DFT-r2SCAN gives Pca2₁ Hf0.5Zr0.5O2 with 3.12% Ca on cation sites, compensated by vacancies on 1.56% of O sites (stress-free, one quasi-random Zr16Hf15CaO63 cell, uniform polarization reversal with oxygen crossing the cation planes, through Pbcm) (remark: not checked against measurements) a ferroelectric switching energy barrier of 161.6 meV per formula unit, an energy of the polarization-reversed state with respect to the starting state, for a fixed dopant arrangement of 0.8 meV per formula unit and a switched charge density along c divided by two (Ps) of 67.1 μC/cm². r2SCAN+rVV10 gives polar orthorhombic (Pca21) Hf0.5Zr0.5O2 with Lu on 12.5% of the cation sites and Ta on 12.5% of the cation sites (stress-free, one quasi-random Hf12Zr12Lu4Ta4O64 cell, uniform polarization reversal through the tetragonal structure) (remark: not checked against measurements) a ferroelectric switching energy barrier of 52.8 meV per formula unit, an energy of the polarization-reversed state with respect to the starting state, for a fixed dopant arrangement of -2.3 meV per formula unit and a switched charge density along c divided by two (Ps) of 53.7 μC/cm². DFT (LDA) predicts that polar orthorhombic (Pca21) HfO2 with Ca on 3.12% of the cation sites and compensating vacancies on 1.56% of the O sites ((001) film at -2% biaxial strain, one quasi-random Hf31CaO63 cell, uniform polarization reversal with oxygen crossing the cation planes, through Pbcm) (remark: not checked against measurements) has a ferroelectric switching energy barrier of 144.9 meV per formula unit, an energy of the polarization-reversed state with respect to the starting state, for a fixed dopant arrangement of -0.2 meV per formula unit and a switched charge density along c divided by two (Ps) of 66.0 μC/cm². HSE06 on r2SCAN+rVV10 geometries gives Pca2₁ ZrO2 with 6.25% Y on cation sites, compensated by vacancies on 1.56% of O sites ((001) film at 0% biaxial strain, one quasi-random Zr30Y2O63 cell, lowest unconstrained path found for polarization reversal in 32 formula units) (remark: not checked against measurements) a ferroelectric switching energy barrier of 28.1 meV per formula unit. r2SCAN+rVV10 gives polar orthorhombic (Pca21) Hf0.5Zr0.5O2 with Sm on 6.25% of the cation sites and compensating vacancies on 1.56% of the O sites (stress-free, one quasi-random Hf15Zr15Sm2O63 cell, lowest unconstrained path found for polarization reversal in 32 formula units) (remark: not checked against measurements) a ferroelectric switching energy barrier of 41.1 meV per formula unit. DFT (LDA) predicts that polar orthorhombic HfO2 (space group Pca2₁) ((001) film at -1% biaxial strain, uniform polarization reversal through the tetragonal structure) (remark: not checked against measurements) has a ferroelectric switching energy barrier of 81.5 meV per formula unit and a switched charge density along c divided by two (Ps) of 59.6 μC/cm². DFT-r2SCAN predicts that wurtzite AlN ((0001) film at 0% biaxial strain, lowest unconstrained path found for polarization reversal in 48 formula units) (remark: not checked against measurements) has a ferroelectric switching energy barrier of 92.2 meV per formula unit. DFT-r2SCAN predicts that polar orthorhombic ZrO2 (space group Pca2₁) ((111) film at +3% biaxial strain, uniform polarization reversal through the tetragonal structure) (remark: not checked against measurements; the tetragonal structure is no minimum here, so the path may pass by others) has a ferroelectric switching energy barrier of 13.4 meV per formula unit and a switched charge density along c divided by two (Ps) of 38.9 μC/cm². DFT-r2SCAN predicts that Pca2₁ ZrO2 with 6.25% Ti on the cation sites ((111) film at 0% biaxial strain, one quasi-random Zr30Ti2O64 cell, lowest unconstrained path found for polarization reversal in 32 formula units) (remark: not checked against measurements) has a ferroelectric switching energy barrier of 27.2 meV per formula unit. DFT (LDA) gives polar orthorhombic HfO2 containing Sn on 6.25% of cation sites and uncompensated V_O on 1.56% of O sites (stress-free, one quasi-random Hf30Sn2O63 cell, lowest unconstrained path found for polarization reversal in 32 formula units) (remark: not checked against measurements; the path passes a structure below both polar states; the saddle is unconfirmed; a path that begins at a vacancy wasn't tried) a ferroelectric switching energy barrier of 63.3 meV per formula unit. DFT-r2SCAN predicts that polar orthorhombic (space group No. 29) HfO2 co-substituted with Al (3.12% of cation sites) and Gd (3.12% of cation sites) plus compensating O-site vacancies (1.56% of O sites) (stress-free, one quasi-random Hf30AlGdO63 cell, uniform polarization reversal with the polar and spacer layers swapping roles) (remark: not checked against measurements; another path to the same state is lower) has a ferroelectric switching energy barrier of 58.5 meV per formula unit. DFT (LDA) gives Pca2₁ ZrO2 with 3.12% Mg on cation sites, compensated by vacancies on 1.56% of O sites ((111) film at -2% biaxial strain, one quasi-random Zr31MgO63 cell, uniform polarization reversal with the polar and spacer layers swapping roles) (remark: not checked against measurements) a ferroelectric switching energy barrier of 39.0 meV per formula unit, an energy of the polarization-reversed state with respect to the starting state, for a fixed dopant arrangement of 29.4 meV per formula unit and a switched charge density along c divided by two (Ps) of 54.9 μC/cm². DFT (LDA) predicts that Pca2₁ Hf0.5Zr0.5O2 with 3.12% Ca on cation sites, compensated by vacancies on 1.56% of O sites ((001) film at 0% biaxial strain, one quasi-random Zr16Hf15CaO63 cell, uniform polarization reversal with the polar and spacer layers swapping roles) (remark: not checked against measurements) has a ferroelectric switching energy barrier of 52.4 meV per formula unit, an energy of the polarization-reversed state with respect to the starting state, for a fixed dopant arrangement of 19.4 meV per formula unit and a switched charge density along c divided by two (Ps) of 52.0 μC/cm². DFT (LDA) predicts that Sc-doped wurtzite GaN with Sc on 50% of cation sites ((0001) film at -3% biaxial strain, one quasi-random Ga24Sc24N48 cell, lowest unconstrained path found for polarization reversal in 48 formula units) (remark: not checked against measurements) has a ferroelectric switching energy barrier of 80.0 meV per formula unit. DFT (LDA) predicts that Pca2₁ ZrO2 with 6.25% Ni on cation sites, compensated by vacancies on 3.12% of O sites (stress-free, one quasi-random Zr30Ni2O62 cell, uniform polarization reversal with the polar and spacer layers swapping roles) (remark: not checked against measurements) has a ferroelectric switching energy barrier of 26.5 meV per formula unit, an energy of the polarization-reversed state with respect to the starting state, for a fixed dopant arrangement of 23.0 meV per formula unit and a switched charge density along c divided by two (Ps) of 43.9 μC/cm². DFT-r2SCAN gives Pca2₁ ZrO2 with 3.12% Ge on the cation sites (stress-free, one quasi-random Zr31GeO64 cell, lowest unconstrained path found for polarization reversal in 32 formula units) (remark: not checked against measurements) a ferroelectric switching energy barrier of 16.2 meV per formula unit.